Compound; Symmetry; System; Theory; Remark; E_f [eV/atom]
Ta₃W₃Ti₂ intermetallic; Immm; -; MACE-MPA-0 (machine-learned potential); -; 0.0
Ta₃TiMn₈Ga₄ intermetallic; Pm3̄m; -; DFT (r2SCAN); doubtful; -0.2
Hf₂CoAl₃ intermetallic; P6₃/mmc; -; hybrid DFT (HSE06); doubtful; -0.5
TiNi₂Zn intermetallic; P4/mmm; -; rVV10; -; -0.4
Fe₄IrGa₅ intermetallic; P4/mmm; -; MS-B86bl; doubtful: it includes the strain energy of another functional's geometry; -0.1
Fe₂Pd₉Bi intermetallic; I4/mmm; I4/mmm-type order, 67% pairs of dissimilar atoms; DFT (r2SCAN); not the ground state; -0.2
Ba₃Sr₃Pb₂SbGe₃; C2; -; r2SCAN+SOC; -; -0.7
WMoIrCu intermetallic; Pmm2; -; vdW-DF2; doubtful: it includes the strain energy of another functional's geometry; 0.1
Au₄CuIn intermetallic; F4̄3m; -; MACE-MPA-0 (machine-learned potential); -; 0.1
potassium chloride (KCl₂); Fm3̄m; -; RPA@r2SCAN; -; -1.1
KAg2AsO4; I222; -; DFT (PBEsol); -; -1.0
Cu₃Co₄Ni₅ intermetallic; Pmm2; -; TPSS; doubtful: it includes the strain energy of another functional's geometry; 0.1
Ba₂SnSe₂S₂; P2₁/m; -; SevenNet-l3i5 (machine-learned potential); -; -1.4
Cd₅ZnS₅Se; Cm; -; DFT (PBEsol); -; -0.6
ZrV₂ intermetallic; P6/mmm; -; DFT (r2SCAN); -; 0.3
V4WC4N; R-3m; -; mBEEF; -; -0.4
calcium lanthanum selenide (CaLa₃Se₄); Cmmm; -; DFT (PBEsol); -; -2.0
copper oxide (Cu₅O₈); F4̄3m; -; DFT (PBEsol); -; -0.3
Hf₃Nb₃Ru₄Ir₂ intermetallic; P4/mmm; -; DFT-LDA; doubtful: it includes the strain energy of another functional's geometry; -0.5
BiSb₃S₃; R3̄m; -; rVV10; -; -0.3
Hf6CoSe2; P-62m; -; PET-OMat-S (machine-learned potential); -; -0.6
PtPdCdIn intermetallic; Pmmm; -; vdW-DF-cx; doubtful: it includes the strain energy of another functional's geometry; -0.4
indium selenide (In₃Se); R3̄m; -; hybrid DFT (HSE06); -; -0.2
Sn₆Al₂PN; C2/m; -; DFT (r2SCAN); -; 0.4
calcium magnesium manganese oxide (CaMgMn₄O₁₀); Amm2; -; r2SCAN+rVV10; "not the ground state; doubtful: it includes the strain energy of another functional's geometry"; -2.1
barium tin titanium oxide (Ba₂SnTiO₆); P4/mmm; initial symmetry Pmm2; SCAN; -; -3.0
KAlSeTe; P222₁; -; DFT-LDA; doubtful: it includes the strain energy of another functional's geometry; -1.0
C₁₂H₄N₂Se₂; P1̄; -; HSE06+D3(BJ); doubtful: it includes the strain energy of another functional's geometry; 0.3
Ba₂Ag₃Se₂P₂; I4/mmm; -; DFT (r2SCAN); -; -0.7
gold silver antimonide (Au₄AgSb); Cmmm; -; hybrid DFT (HSE06); -; 0.0
V₁₀FeCo intermetallic; I4/mmm; -; SevenNet-0 (machine-learned potential); -; -0.1
TiTa₂Mo intermetallic; P4₂/mmc; -; DFT (r2SCAN); -; 0.0